Relaxed structures from a DFT study of these cases:
- MoCl5 adsorbed on a full inhibitor layer of aniline (bound by aniline → C6H6N* + ½ H2; 2.7 per nm²) on bare W(110)
- the reaction MoCl5 → MoCl4* + Cl* at a full inhibitor layer of aniline (bound by aniline → C6H6N* + ½ H2; 2.7 per nm²) on bare W(110)
- MoCl5 adsorbed on a full inhibitor layer of aniline (bound by aniline → C6H6N* + ½ H2; 2.7 per nm²), less one molecule per cell, on bare W(110)

They can include metastable forms and reference structures, such as a clean host or a free molecule. Learned potentials proposed many of the starting structures, and made any amorphous part.

A slab (C24Cl5H24MoN4W84, net moment 2.5 μB), relaxed in r2SCAN+rVV10 with the first 42 atoms held:
142
Lattice="12.9382 0 0 -5.9863 11.47 0 0 0 27.5" pbc="T T F"
W 3.862 0.273 6
W 11.586 0.819 6
W 6.373 1.365 6
W 1.159 1.912 6
W 8.883 2.458 6
W 3.669 3.004 6
W -1.545 3.55 6
W 6.179 4.096 6
W 0.965 4.643 6
W 8.69 5.189 6
W 3.476 5.735 6
W -1.738 6.281 6
W 5.986 6.827 6
W 0.772 7.374 6
W 8.497 7.92 6
W 3.283 8.466 6
W -1.931 9.012 6
W 5.793 9.558 6
W 0.579 10.104 6
W -4.635 10.651 6
W 3.09 11.197 6
W 0 0 8.235
W 7.724 0.546 8.235
W 2.51 1.092 8.235
W 10.235 1.639 8.235
W 5.021 2.185 8.235
W -0.193 2.731 8.235
W 7.531 3.277 8.235
W 2.317 3.823 8.235
W 10.042 4.37 8.235
W 4.828 4.916 8.235
W -0.386 5.462 8.235
W 7.338 6.008 8.235
W 2.124 6.554 8.235
W -3.09 7.101 8.235
W 4.635 7.647 8.235
W -0.579 8.193 8.235
W 7.145 8.739 8.235
W 1.931 9.285 8.235
W -3.283 9.832 8.235
W 4.441 10.378 8.235
W -0.772 10.924 8.235
W 11.586 0.838 10.446
W -1.545 3.55 10.445
W 0.756 7.401 10.435
W 3.287 8.452 10.443
W 0.587 10.111 10.423
W 3.112 11.166 10.412
W 3.866 0.266 10.453
W 6.348 1.363 10.464
W 1.157 1.916 10.524
W 8.884 2.461 10.469
W 3.641 3.013 10.474
W 6.2 4.078 10.461
W 0.967 4.647 10.492
W 8.702 5.193 10.478
W 3.462 5.746 10.481
W -1.752 6.281 10.478
W 6.001 6.82 10.458
W 8.502 7.927 10.521
W -1.944 9.018 10.506
W 5.812 9.553 10.512
W -4.626 10.655 10.519
W 7.85 0.535 12.566
W 10.252 1.699 12.592
W 4.845 4.867 12.629
W -0.384 5.515 12.557
W -0.566 8.232 12.593
W 4.4 10.416 12.575
W 2.623 1.082 12.695
W 5.029 2.158 12.655
W -0.177 2.753 12.67
W 7.5 3.286 12.711
W 9.987 4.333 12.653
W 7.319 5.992 12.655
W 2.077 6.567 12.658
W 4.631 7.628 12.706
W 7.08 8.745 12.69
W 1.926 9.247 12.679
W -3.244 9.828 12.735
W -0.685 10.924 12.714
W 12.771 0.005 12.793
W -3.041 7.038 12.815
W 2.29 3.927 12.852
N 6.301 2.149 14.356
N 0.946 3.272 14.444
N 2.707 5.582 14.407
C 6.662 0.752 14.54
N 10.021 5.45 14.459
C 4.081 6.01 14.571
C 2.542 10.572 14.624
C 8.089 0.506 14.716
C 0.931 1.89 14.702
C 0.19 9.805 14.743
C -5.131 10.534 14.677
C -3.804 11.231 14.654
C 2.201 1.215 14.807
C 5.038 4.943 14.811
C 6.452 5.316 14.845
C 5.828 7.734 14.804
C 1.615 9.483 14.845
C -0.313 11.176 14.841
C -0.311 1.222 14.946
H 9.134 5.348 14.946
C 6.86 6.69 14.857
C 4.423 7.391 14.868
Cl -2.914 8.385 14.898
H -0.663 6.901 15.016
H 3.576 10.405 14.963
C 6.613 11.274 15.03
H 7.851 9.533 15.098
H 6.066 2.635 15.221
H 0.503 3.855 15.151
H -0.467 9.061 15.188
H 8.683 1.221 15.278
H 11.768 1.808 15.253
H 7.123 4.616 15.338
H 2.178 5.502 15.274
H 6.075 8.665 15.301
H -3.038 10.766 15.264
H 4.689 4.097 15.396
C -1.903 5.194 15.426
H 7.757 6.931 15.413
H 3.725 8.029 15.394
H 2.925 1.659 15.485
H 1.891 8.661 15.498
H 5.787 10.776 15.52
H -1.146 11.389 15.505
C -0.781 6.005 15.611
H 9.988 3.473 16.159
C -2.072 4.098 16.289
C 0.123 5.745 16.648
H 0.935 6.445 16.822
C -1.169 3.837 17.303
C -0.061 4.665 17.496
Cl 8.72 6.181 17.731
Cl -1.02 9.088 17.838
Cl -4.651 9.777 17.884
H -1.335 2.994 17.964
Mo -3.099 8.152 18.24
H 0.625 4.481 18.313
Cl -2.961 7.909 20.478

A slab (C24Cl5H24MoN4W84, net moment 0.7 μB), relaxed in r2SCAN+rVV10 with the first 42 atoms held:
142
Lattice="12.9382 0 0 -5.9863 11.47 0 0 0 27.5" pbc="T T F"
W 3.862 0.273 6
W 11.586 0.819 6
W 6.373 1.365 6
W 1.159 1.912 6
W 8.883 2.458 6
W 3.669 3.004 6
W -1.545 3.55 6
W 6.179 4.096 6
W 0.965 4.643 6
W 8.69 5.189 6
W 3.476 5.735 6
W -1.738 6.281 6
W 5.986 6.827 6
W 0.772 7.374 6
W 8.497 7.92 6
W 3.283 8.466 6
W -1.931 9.012 6
W 5.793 9.558 6
W 0.579 10.104 6
W -4.635 10.651 6
W 3.09 11.197 6
W 0 0 8.235
W 7.724 0.546 8.235
W 2.51 1.092 8.235
W 10.235 1.639 8.235
W 5.021 2.185 8.235
W -0.193 2.731 8.235
W 7.531 3.277 8.235
W 2.317 3.823 8.235
W 10.042 4.37 8.235
W 4.828 4.916 8.235
W -0.386 5.462 8.235
W 7.338 6.008 8.235
W 2.124 6.554 8.235
W -3.09 7.101 8.235
W 4.635 7.647 8.235
W -0.579 8.193 8.235
W 7.145 8.739 8.235
W 1.931 9.285 8.235
W -3.283 9.832 8.235
W 4.441 10.378 8.235
W -0.772 10.924 8.235
W 11.592 0.802 10.447
W -1.532 3.533 10.432
W 0.772 7.386 10.409
W -4.668 10.641 10.446
W 3.841 0.255 10.466
W 6.373 1.371 10.496
W 1.18 1.935 10.473
W 8.873 2.464 10.511
W 3.682 3.02 10.482
W 6.232 4.083 10.456
W 0.978 4.635 10.478
W 8.703 5.177 10.5
W 3.473 5.745 10.484
W -1.742 6.287 10.472
W 6.001 6.822 10.48
W 8.492 7.92 10.5
W 3.277 8.477 10.466
W -1.945 9.016 10.465
W 5.769 9.517 10.496
W 0.57 10.101 10.475
W 3.082 11.182 10.474
W 12.93 0.011 12.534
W -0.43 5.474 12.521
W 2.478 1.118 12.585
W 10.323 1.66 12.563
W 4.957 2.179 12.567
W 4.889 4.828 12.629
W 2.09 6.561 12.602
W 7.666 0.479 12.695
W -0.172 2.709 12.697
W 10.084 4.362 12.707
W 7.332 6.027 12.669
W -3.018 7.108 12.747
W 4.619 7.628 12.737
W -0.547 8.178 12.662
W 7.087 8.747 12.74
W 1.889 9.279 12.655
W -3.355 9.844 12.658
W 4.36 10.393 12.714
W -0.862 10.918 12.707
W 2.246 3.905 12.844
W 7.72 3.247 12.913
C 9.7 0.577 14.444
N 2.598 5.58 14.387
H 10.284 1.59 14.483
N 7.51 1.736 14.464
N 0.817 3.426 14.487
N 9.131 4.111 14.586
C 3.977 5.947 14.557
C 6.287 5.116 14.704
H 0.41 4.312 14.786
C 4.863 4.819 14.773
H 8.729 5.018 14.799
C 5.829 7.557 14.831
Mo -1.924 9.127 14.827
H 1.674 0.874 14.85
C 6.818 6.46 14.854
C 4.406 7.29 14.89
Cl 0.557 8.516 14.927
Cl -4.453 9.617 14.948
C 8.347 0.745 15.008
H 6.625 1.698 14.967
H 5.616 11.165 15.023
H 6.895 4.308 15.089
C 4.54 11.026 15.083
Cl -1.114 11.443 15.098
H 2.058 5.595 15.249
Cl -2.704 6.877 15.199
H -1.445 3.087 15.345
H 6.144 8.476 15.314
H 4.502 3.989 15.375
H 3.72 7.978 15.368
H 7.67 6.611 15.513
C 1.775 1.519 15.731
C 1.308 2.83 15.677
C 9.472 3.542 15.859
C 10.742 3.027 16.12
C 1.957 11.441 16.102
C 4.058 10.272 16.158
H 6.969 0.146 16.537
H 4.734 9.594 16.667
C 2.781 10.469 16.656
C 1.335 3.598 16.849
H 7.559 3.981 16.767
H 0.92 4.604 16.84
C 2.268 0.989 16.917
C 8.536 3.533 16.901
H -3.367 11.434 16.948
C 11.039 2.433 17.342
Cl -1.885 9.207 17.27
H -0.907 2.026 17.505
H 2.426 9.9 17.505
C 1.835 3.072 18.031
C 2.308 1.765 18.07
C 8.839 2.956 18.126
C 10.084 2.379 18.347
H 8.09 2.955 18.91
H 1.841 3.684 18.925
H 2.692 1.344 18.99
H 10.312 1.913 19.297

A slab (C24H24N4W84), relaxed in r2SCAN+rVV10 with the first 42 atoms held:
136
Lattice="12.9382 0 0 -5.9863 11.47 0 0 0 25" pbc="T T F"
W 3.862 0.273 6
W 11.586 0.819 6
W 6.373 1.365 6
W 1.159 1.912 6
W 8.883 2.458 6
W 3.669 3.004 6
W -1.545 3.55 6
W 6.179 4.096 6
W 0.965 4.643 6
W 8.69 5.189 6
W 3.476 5.735 6
W -1.738 6.281 6
W 5.986 6.827 6
W 0.772 7.374 6
W 8.497 7.92 6
W 3.283 8.466 6
W -1.931 9.012 6
W 5.793 9.558 6
W 0.579 10.104 6
W -4.635 10.651 6
W 3.09 11.197 6
W 0 0 8.235
W 7.724 0.546 8.235
W 2.51 1.092 8.235
W 10.235 1.639 8.235
W 5.021 2.185 8.235
W -0.193 2.731 8.235
W 7.531 3.277 8.235
W 2.317 3.823 8.235
W 10.042 4.37 8.235
W 4.828 4.916 8.235
W -0.386 5.462 8.235
W 7.338 6.008 8.235
W 2.124 6.554 8.235
W -3.09 7.101 8.235
W 4.635 7.647 8.235
W -0.579 8.193 8.235
W 7.145 8.739 8.235
W 1.931 9.285 8.235
W -3.283 9.832 8.235
W 4.441 10.378 8.235
W -0.772 10.924 8.235
W 6.358 1.375 10.437
W 6.206 4.098 10.439
W 8.704 5.179 10.45
W 3.859 0.26 10.465
W 11.603 0.822 10.467
W 1.175 1.929 10.495
W 8.898 2.467 10.501
W 3.664 3.006 10.484
W -1.545 3.524 10.477
W 0.969 4.638 10.506
W 3.455 5.75 10.486
W -1.749 6.253 10.479
W 5.988 6.815 10.456
W 0.763 7.41 10.452
W 8.491 7.903 10.48
W 3.277 8.467 10.467
W -1.941 9.014 10.462
W 5.794 9.522 10.47
W 0.582 10.121 10.488
W -4.642 10.644 10.476
W 3.1 11.179 10.475
W 7.639 0.595 12.62
W 4.978 2.139 12.583
W 7.528 3.341 12.616
W 4.867 4.841 12.608
W -0.44 5.49 12.569
W -3.097 7.118 12.622
W -0.593 8.191 12.618
W -3.306 9.773 12.625
W -0.809 10.859 12.63
W 6.951 11.443 12.59
W 2.555 1.091 12.683
W 10.3 1.614 12.697
W -0.127 2.678 12.725
W 7.354 6.012 12.675
W 2.066 6.604 12.679
W 4.639 7.592 12.73
W 7.095 8.756 12.67
W 4.404 10.397 12.657
W 2.263 3.899 12.827
W 10.049 4.346 12.833
W 1.934 9.29 12.82
N 6.873 2.058 14.268
H 1.667 0.572 14.433
N 2.735 5.514 14.377
N 0.977 3.22 14.538
C 4.129 5.876 14.545
C 9.045 1.17 14.633
C 9.977 0.065 14.715
C 7.626 0.945 14.74
H 5.948 2.075 14.732
C 3.409 10.173 14.723
C 1.087 11.079 14.707
C 5.047 4.775 14.803
C 5.948 7.545 14.766
N 9.92 4.586 14.853
C 6.459 5.113 14.876
C 6.93 6.455 14.898
C 4.52 7.245 14.862
C 1.961 9.915 14.927
H 9.354 2.164 14.96
H 0.569 4.013 15.029
H 9.203 5.282 15.03
H 0.031 10.966 14.996
C 2.277 1.233 15.139
H 6.258 8.5 15.198
H 10.854 0.2 15.34
H 4.669 3.915 15.348
H 7.119 4.349 15.271
H 2.212 5.483 15.25
H 4.052 9.49 15.257
C 1.779 2.513 15.445
H 11.507 2.491 15.411
H 7.829 6.679 15.464
H 3.846 7.824 15.478
H 1.68 9.206 15.702
H -2.536 11.034 15.77
C 3.134 0.572 16.021
C 10.544 4.297 16.062
C -1.6 3.157 16.251
C 2.186 3.106 16.65
H 1.795 4.081 16.923
H 9.742 6.043 17.033
C 3.565 1.19 17.184
C -2.593 5.149 17.164
C 3.073 2.458 17.497
C -1.041 2.879 17.49
H -0.441 1.984 17.609
H 4.245 0.683 17.858
H 3.375 2.944 18.417
C -2.022 4.87 18.394
C -1.242 3.731 18.571
H -2.19 5.548 19.224
H -0.805 3.507 19.536

A slab (C24Cl5H24MoN4W84, net moment 1 μB), relaxed in r2SCAN+rVV10 with the first 42 atoms held:
142
Lattice="12.9382 0 0 -5.9863 11.47 0 0 0 27.5" pbc="T T F"
W 3.862 0.273 6
W 11.586 0.819 6
W 6.373 1.365 6
W 1.159 1.912 6
W 8.883 2.458 6
W 3.669 3.004 6
W -1.545 3.55 6
W 6.179 4.096 6
W 0.965 4.643 6
W 8.69 5.189 6
W 3.476 5.735 6
W -1.738 6.281 6
W 5.986 6.827 6
W 0.772 7.374 6
W 8.497 7.92 6
W 3.283 8.466 6
W -1.931 9.012 6
W 5.793 9.558 6
W 0.579 10.104 6
W -4.635 10.651 6
W 3.09 11.197 6
W 0 0 8.235
W 7.724 0.546 8.235
W 2.51 1.092 8.235
W 10.235 1.639 8.235
W 5.021 2.185 8.235
W -0.193 2.731 8.235
W 7.531 3.277 8.235
W 2.317 3.823 8.235
W 10.042 4.37 8.235
W 4.828 4.916 8.235
W -0.386 5.462 8.235
W 7.338 6.008 8.235
W 2.124 6.554 8.235
W -3.09 7.101 8.235
W 4.635 7.647 8.235
W -0.579 8.193 8.235
W 7.145 8.739 8.235
W 1.931 9.285 8.235
W -3.283 9.832 8.235
W 4.441 10.378 8.235
W -0.772 10.924 8.235
W 11.59 0.814 10.446
W -1.533 3.536 10.426
W 0.776 7.384 10.423
W 3.84 0.259 10.46
W 6.38 1.375 10.482
W 1.175 1.927 10.477
W 8.875 2.472 10.504
W 3.676 3.021 10.483
W 6.23 4.085 10.453
W 0.978 4.639 10.488
W 8.697 5.18 10.501
W 3.464 5.735 10.5
W -1.74 6.29 10.469
W 5.986 6.812 10.469
W 8.492 7.922 10.497
W 3.273 8.467 10.469
W -1.942 9.013 10.473
W 5.778 9.53 10.501
W 0.568 10.099 10.459
W -4.664 10.643 10.454
W 3.095 11.194 10.458
W -0.449 5.461 12.544
W 0.046 0.021 12.583
W 2.535 1.126 12.59
W 10.325 1.65 12.57
W 4.982 2.174 12.556
W 4.884 4.815 12.625
W 1.95 9.326 12.604
W 7.662 0.503 12.654
W -0.172 2.699 12.696
W 10.083 4.375 12.677
W 7.309 6.029 12.673
W 2.048 6.537 12.692
W 4.612 7.613 12.731
W -0.569 8.182 12.692
W 7.048 8.711 12.691
W -3.316 9.859 12.679
W 4.36 10.392 12.716
W -0.827 10.911 12.699
W -3.058 7.137 12.759
W 7.73 3.239 12.933
W 2.236 3.876 12.871
N 2.61 5.432 14.42
C 9.749 0.57 14.482
H 10.378 1.57 14.513
N 7.561 1.71 14.467
N 0.913 3.148 14.495
N 9.092 4.144 14.528
C 3.971 5.846 14.604
Cl 1.206 8.217 14.646
Cl -5.079 10.114 14.564
H 8.755 5.096 14.66
C 4.887 4.747 14.788
C 6.298 5.074 14.76
Mo -1.882 9.109 14.758
C 6.779 6.426 14.882
C 4.369 7.208 14.895
C 5.778 7.501 14.861
H 6.667 1.667 14.951
H 0.493 3.934 14.989
H 5.608 11.021 14.966
C 8.411 0.765 15.058
C 4.531 10.947 15.061
Cl -0.783 11.23 15.099
H 6.935 4.302 15.174
Cl -3.065 7.104 15.214
H 3.264 2.058 15.26
H 4.54 3.883 15.346
H 2.044 5.492 15.264
H 3.67 7.9 15.346
H 6.079 8.426 15.336
H -1.469 4.74 15.423
C 1.13 2.118 15.478
H 7.629 6.604 15.528
C 2.406 1.657 15.796
C 9.605 3.793 15.829
H -0.956 1.963 15.933
C 8.033 0.063 16.202
C 0.035 1.614 16.186
C -2.058 4.237 16.186
C 4.055 10.22 16.167
H 7.798 2.905 16.587
H 4.703 9.483 16.628
H 7.099 0.309 16.688
C 2.837 10.52 16.741
C 2.579 0.723 16.818
C 8.81 3.207 16.815
H 3.569 0.364 17.065
C 0.214 0.696 17.208
Cl -1.608 9.044 17.183
C 1.49 0.246 17.532
C -1.582 4.09 17.479
H 2.493 9.992 17.621
H 12.284 0.327 17.745
H -0.596 4.462 17.735
C 9.301 3.026 18.103
H -4.344 10.989 18.32
C 10.574 3.466 18.442
H 8.671 2.555 18.849
H 10.947 3.337 19.451

A slab (C18Cl5H18MoN3W84, net moment 1 μB), relaxed in r2SCAN+rVV10 with the first 42 atoms held:
129
Lattice="12.9382 0 0 -5.9863 11.47 0 0 0 25" pbc="T T F"
W 3.862 0.273 6
W 11.586 0.819 6
W 6.373 1.365 6
W 1.159 1.912 6
W 8.883 2.458 6
W 3.669 3.004 6
W -1.545 3.55 6
W 6.179 4.096 6
W 0.965 4.643 6
W 8.69 5.189 6
W 3.476 5.735 6
W -1.738 6.281 6
W 5.986 6.827 6
W 0.772 7.374 6
W 8.497 7.92 6
W 3.283 8.466 6
W -1.931 9.012 6
W 5.793 9.558 6
W 0.579 10.104 6
W -4.635 10.651 6
W 3.09 11.197 6
W 0 0 8.235
W 7.724 0.546 8.235
W 2.51 1.092 8.235
W 10.235 1.639 8.235
W 5.021 2.185 8.235
W -0.193 2.731 8.235
W 7.531 3.277 8.235
W 2.317 3.823 8.235
W 10.042 4.37 8.235
W 4.828 4.916 8.235
W -0.386 5.462 8.235
W 7.338 6.008 8.235
W 2.124 6.554 8.235
W -3.09 7.101 8.235
W 4.635 7.647 8.235
W -0.579 8.193 8.235
W 7.145 8.739 8.235
W 1.931 9.285 8.235
W -3.283 9.832 8.235
W 4.441 10.378 8.235
W -0.772 10.924 8.235
W 3.873 0.269 10.439
W 11.592 0.835 10.439
W 0.752 7.383 10.45
W 3.287 8.452 10.427
W 0.585 10.094 10.44
W 3.117 11.176 10.421
W 6.365 1.363 10.474
W 1.154 1.921 10.523
W 8.884 2.464 10.504
W 3.649 3.007 10.469
W -1.55 3.559 10.467
W 6.205 4.082 10.455
W 0.969 4.639 10.481
W 8.693 5.186 10.496
W 3.465 5.739 10.472
W -1.754 6.282 10.496
W 5.999 6.817 10.463
W 8.483 7.914 10.478
W -1.935 9.014 10.491
W 5.806 9.554 10.504
W -4.628 10.655 10.49
W 7.825 0.46 12.63
W 10.242 1.658 12.604
W 5.023 2.156 12.643
W 4.862 4.857 12.613
W -0.45 5.488 12.637
W 2.125 6.551 12.592
W -3.302 9.854 12.611
W 4.404 10.411 12.574
W 2.62 1.065 12.698
W -0.163 2.767 12.672
W 7.316 6.009 12.714
W -3.167 7.147 12.738
W 4.622 7.632 12.698
W -0.553 8.259 12.666
W 7.071 8.747 12.673
W 1.935 9.24 12.653
W -0.715 10.915 12.709
W 12.793 0.023 12.793
W 7.508 3.218 12.776
W 2.299 3.886 12.834
W 10.054 4.441 12.755
N 6.203 2.124 14.38
N 1.041 3.127 14.423
N 2.634 5.522 14.371
C 6.498 0.714 14.554
Cl 9.409 2.988 14.595
C 3.99 5.956 14.571
C -5.148 10.404 14.603
C -3.787 11.047 14.586
C 1.013 1.735 14.657
C 2.287 10.454 14.74
C 7.899 0.393 14.779
C 2.269 1.033 14.813
C 4.942 4.892 14.799
Cl -0.16 6.647 14.812
C -0.11 9.813 14.821
C -0.249 1.11 14.949
C 6.344 5.267 14.863
C 6.738 6.638 14.907
C 4.32 7.331 14.882
C 5.713 7.68 14.873
C 1.31 9.413 14.862
C -0.512 11.204 14.868
H 7.8 9.369 14.956
C 6.631 11.171 15.026
Mo -2.285 5.595 15.092
Cl -3.062 7.856 15.12
H 3.289 10.242 15.12
H -3.024 10.496 15.139
H 6.019 2.624 15.249
H 0.581 3.67 15.166
H 2.068 5.507 15.219
H 11.868 1.73 15.288
H 4.576 4.022 15.333
H 7.036 4.577 15.332
H 3.583 7.977 15.337
H -0.807 9.14 15.305
H 4.592 0.034 15.418
H 8.477 1.053 15.408
H 5.958 8.615 15.359
H 2.978 1.446 15.525
H 7.639 6.854 15.461
H 1.557 8.544 15.461
H 5.776 10.688 15.478
Cl -0.976 4.134 16.519
Cl 9.025 5.3 16.799

A slab (C18Cl5H18MoN3W84, net moment 0.8 μB), relaxed in r2SCAN+rVV10 with the first 42 atoms held:
129
Lattice="12.9382 0 0 -5.9863 11.47 0 0 0 25" pbc="T T F"
W 3.862 0.273 6
W 11.586 0.819 6
W 6.373 1.365 6
W 1.159 1.912 6
W 8.883 2.458 6
W 3.669 3.004 6
W -1.545 3.55 6
W 6.179 4.096 6
W 0.965 4.643 6
W 8.69 5.189 6
W 3.476 5.735 6
W -1.738 6.281 6
W 5.986 6.827 6
W 0.772 7.374 6
W 8.497 7.92 6
W 3.283 8.466 6
W -1.931 9.012 6
W 5.793 9.558 6
W 0.579 10.104 6
W -4.635 10.651 6
W 3.09 11.197 6
W 0 0 8.235
W 7.724 0.546 8.235
W 2.51 1.092 8.235
W 10.235 1.639 8.235
W 5.021 2.185 8.235
W -0.193 2.731 8.235
W 7.531 3.277 8.235
W 2.317 3.823 8.235
W 10.042 4.37 8.235
W 4.828 4.916 8.235
W -0.386 5.462 8.235
W 7.338 6.008 8.235
W 2.124 6.554 8.235
W -3.09 7.101 8.235
W 4.635 7.647 8.235
W -0.579 8.193 8.235
W 7.145 8.739 8.235
W 1.931 9.285 8.235
W -3.283 9.832 8.235
W 4.441 10.378 8.235
W -0.772 10.924 8.235
W 6.197 4.069 10.438
W 8.677 5.202 10.443
W 3.282 8.457 10.445
W 0.588 10.099 10.443
W 3.872 0.27 10.465
W 11.586 0.854 10.473
W 6.363 1.347 10.465
W 1.155 1.918 10.472
W 8.889 2.449 10.485
W 3.662 3.011 10.463
W -1.552 3.555 10.463
W 0.961 4.635 10.493
W 3.467 5.749 10.483
W -1.752 6.28 10.468
W 5.995 6.826 10.487
W 0.767 7.381 10.458
W 8.484 7.936 10.501
W -1.93 9.021 10.463
W 5.782 9.549 10.496
W -4.638 10.65 10.463
W 3.11 11.191 10.474
W 12.852 0.013 12.646
W 2.534 1.123 12.577
W 7.537 3.265 12.564
W 10.016 4.377 12.636
W 4.906 4.788 12.633
W 2.122 6.533 12.637
W -3.063 7.165 12.606
W -0.61 8.177 12.603
W 4.401 10.401 12.581
W 7.804 0.543 12.7
W 2.322 3.81 12.711
W -0.408 5.47 12.71
W 7.283 6.025 12.711
W 4.612 7.626 12.74
W 1.925 9.252 12.701
W -0.733 10.853 12.668
W 10.279 1.755 12.828
W 5.079 2.12 12.786
W -0.168 2.807 12.758
W 7.07 8.759 12.77
W -3.325 9.836 12.77
N 1.429 2.303 14.201
N 2.564 5.361 14.345
C 1.327 0.87 14.446
C 6.169 0.488 14.649
Cl 9.543 5.748 14.625
C 3.917 5.78 14.583
C 0.132 9.486 14.563
C 2.532 0.074 14.69
N 5.483 1.731 14.709
C 0.055 0.329 14.801
C 4.868 4.711 14.794
C 6.279 5.068 14.784
C 1.569 9.387 14.839
C -4.89 9.514 14.813
C 6.869 10.379 14.818
C 2.289 10.641 14.793
C -0.583 10.742 14.796
C 7.604 0.465 14.853
C 6.684 6.442 14.919
C 4.26 7.144 14.918
C 5.646 7.471 14.948
H -0.444 8.608 14.896
C -3.581 10.129 14.942
Mo -1.647 3.988 15.03
H 3.395 0.6 15.081
H 1.483 2.799 15.113
H 6.974 4.317 15.16
H 1.95 5.348 15.162
Cl -0.352 6.055 15.151
H 3.309 10.639 15.18
H 12.274 0.945 15.312
Cl 10.238 1.785 15.283
H 4.507 3.838 15.322
H 7.984 8.556 15.314
H 5.951 10.034 15.274
H 3.536 7.789 15.394
H 8.03 1.257 15.451
H 5.891 8.353 15.513
H 1.902 8.604 15.511
H -1.415 10.751 15.478
H 5.548 2.239 15.585
H 7.537 6.621 15.56
H -2.872 9.63 15.589
Cl 0.107 3.167 16.538
Cl 10.215 4.393 17.19
